Computed values

tungsten bronze K2YNb5O15 by r²SCAN => hole mass (in the ab plane) 9.8 m_e, hole mass (along c) 2.1 m_e
orthorhombic LaCuSnSeS2 [Cmcm] by r²SCAN => hole mass (along b) 0.91 m_e, hole mass (along a) 1.1 m_e, hole mass (along c) 5.2 m_e
trigonal MgNi2O3 [P-3m1] by r2SCAN+U => hole mass (in the ab plane) 2.3 m_e, hole mass (along c) 3.9 m_e
monoclinic Na2CdGeSe4 [C2] by r2SCAN+rVV10 => hole mass (at 17° from a) 1.1 m_e, hole mass (along b) 1.6 m_e, hole mass (at 17° from the normal to the ab plane) 2.1 m_e
tetragonal Sr3CrO5 [I4/mcm] by r2SCAN+U => hole mass (in the ab plane) 22 m_e, hole mass (along c) 39 m_e
triclinic SiAsS [P-1] by r2SCAN+rVV10 => hole mass (at 10° from c) 0.75 m_e, hole mass (at 15° from the normal to the bc plane) 1.2 m_e, hole mass (at 8° from the normal to the ac plane) 3.5 m_e
trigonal Ca6N3H2Br [P-3m1] by r²SCAN => hole mass (in the ab plane) 4.9 m_e
marcasite-type osmium diphosphide by r²SCAN => hole mass (along b) 0.66 m_e, hole mass (along a) 1.1 m_e, hole mass (along c) 1.1 m_e
monoclinic K2AgYBr6 [P21/c] by r2SCAN+rVV10 => hole mass (normal to the ab plane) 1.4 m_e, hole mass (along b) 3.9 m_e, hole mass (along a) 4.0 m_e
monoclinic BaTe3O8 [C2/c] by r²SCAN => hole mass (at 2° from a) 1.6 m_e, hole mass (along b) 5.6 m_e, hole mass (at 2° from the normal to the ab plane) 6.3 m_e
orthorhombic CdZn4Se4S [Imm2] by r²SCAN => hole mass (along a) 0.51 m_e, hole mass (along c) 0.72 m_e, hole mass (along b) 1.1 m_e
triclinic NiV2F12 [P-1] by r2SCAN+U+rVV10 => hole mass (at 6° from [1−10]) 6.1 m_e, hole mass (along [110]) 21 m_e